Computed values

## WS₂ doped to 10^20.6 cm⁻³ with tantalum, grown at 1100 °C in 10^−3.5 bar of hydrogen with the anion chemical potential a fraction 0.8 of the way from the anion-poor to the anion-rich limit, and subsequently annealed at 425 °C
VASP (PBEsol) results
remark: hydrogen from H2 or its compound with the anion, whichever gives it the lower chemical potential; an upper limit
log₁₀ of the charge carried by compensating defects in e per cm³: 12

## Si:B (N_B = 10^19.45 cm⁻³, T_growth = 850 °C)
VASP (PBEsol with hybrid band edges) results
remark: an upper limit
log₁₀ of the charge carried by compensating defects in e per cm³: 12

## ZnO doped to 10^18.1 cm⁻³ with lithium, grown at 1000 °C in 10^0 bar of hydrogen with the anion chemical potential a fraction 0.9 of the way from the anion-poor to the anion-rich limit, and subsequently annealed at 900 °C
Our DFT code (r²SCAN) results
remark: hydrogen from H2 or its compound with the anion, whichever gives it the lower chemical potential; an upper limit
log₁₀ of the charge carried by compensating defects in e per cm³: 12

## B-doped diamond (C) with a dopant concentration of 10^19.7 cm⁻³, annealed at 700 °C after growth at 1700 °C and a hydrogen pressure of 10^−1 bar
HSE (25% exact exchange, 33% in cubic BN) defect energies in mass action results
remark: hydrogen from H2 or its compound with the anion, whichever gives it the lower chemical potential; an upper limit
log₁₀ of the charge carried by compensating defects in e per cm³: 12

## solid solution of 50 mol% GaP in GaAs, Zn-doped at a level of 10^17.45 cm⁻³, grown under hydrogen (10^−1 bar, 550 °C, anion share 0.45) and thermally annealed at 550 °C
HSE (33% exact exchange) defect energies in mass action results
remark: an upper limit
log₁₀ of the charge carried by compensating defects in e per cm³: 12

## magnesium-doped GaAs with a dopant concentration of 10^16.2 cm⁻³, grown at 900 °C and anion share 0
Our DFT code (r²SCAN) results
remark: an upper limit
log₁₀ of the charge carried by compensating defects in e per cm³: 12

## aluminum-doped germanium with a dopant concentration of 10^19.75 cm⁻³, grown at 900 °C under a hydrogen partial pressure of 10^−1.5 bar and subsequently annealed at 725 °C
Our DFT code (r²SCAN) results
remark: an upper limit
log₁₀ of the charge carried by compensating defects in e per cm³: 12

## ZnTe, doped with 10^16.75 cm⁻³ P, grown at 700 °C with anion share 0.4
Our DFT code (r²SCAN) results
remark: an upper limit
log₁₀ of the charge carried by compensating defects in e per cm³: 12

## GaP doped to 10^16.8 cm⁻³ with zinc, grown at 850 °C in 10^−2 bar of hydrogen with the anion chemical potential a fraction 0.25 of the way from the anion-poor to the anion-rich limit, and subsequently annealed at 500 °C
VASP (PBEsol with hybrid band edges) results
remark: an upper limit
log₁₀ of the charge carried by compensating defects in e per cm³: 12

## BAs doped to 10^16.7 cm⁻³ with silicon, grown at 825 °C in 10^0 bar of hydrogen with the anion chemical potential a fraction 0 of the way from the anion-poor to the anion-rich limit, and subsequently annealed at 600 °C
Our DFT code (r²SCAN) results
remark: an upper limit
log₁₀ of the charge carried by compensating defects in e per cm³: 12

## niobium-doped WSe₂ with a dopant concentration of 10^20.3 cm⁻³, grown at 1100 °C and anion share 0.9
Our DFT code (r²SCAN) results
remark: an upper limit
log₁₀ of the charge carried by compensating defects in e per cm³: 12

## lithium-doped SnO with a dopant concentration of 10^19.6 cm⁻³, grown at 700 °C and anion share 1
Our DFT code (r²SCAN) results
remark: an upper limit
log₁₀ of the charge carried by compensating defects in e per cm³: 12

## CuGaO₂:Ca ([Ca] = 10^18.5 cm⁻³, growth temperature 900 °C, anion share 1, Cu share 1)
VASP (PBEsol with hybrid band edges) results
log₁₀ of the charge carried by compensating defects in e per cm³: 19.77

## CuGaSe₂–CuGaS₂ alloy (27% CuGaS₂) doped with Zn to 10^16.1 cm⁻³, grown at 950 °C, anion share 1, copper share 1 and a hydrogen partial pressure of 10^−1 bar, with a post-growth anneal at 225 °C
HSE (33% exact exchange) defect energies with mass action results
remark: hydrogen from H2 or its compound with the anion, whichever gives it the lower chemical potential
log₁₀ of the charge carried by compensating defects in e per cm³: 17.64
chemical potential excess over saturation: -1.18 eV

## niobium-doped MoTe₂ with a dopant concentration of 10^20.52 cm⁻³, grown at 800 °C and anion share 0.6
Our DFT code (r²SCAN) results
remark: an upper limit
log₁₀ of the charge carried by compensating defects in e per cm³: 12

## CuGaS₂ doped to 10^18.5 cm⁻³ with beryllium, grown at 950 °C in 10^−1.5 bar of hydrogen with anion and copper shares of 1 and 1 respectively, and subsequently annealed at 375 °C
HSE (33% exact exchange) defect energies with mass action results
remark: hydrogen from H2 or its compound with the anion, whichever gives it the lower chemical potential
log₁₀ of the charge carried by compensating defects in e per cm³: 17.53
chemical potential excess over saturation: -0.565 eV